Calculations on a Re substitutional on Y in YAl3N4 [Cm] (alloy with an ordered atomic arrangement) with r²SCAN yield a distance from the Re atom to its nearest neighbour, N (charge +1) of 1.91 Å and a displacement of the Re atom from the lattice site (charge +1) of 0.23 Å.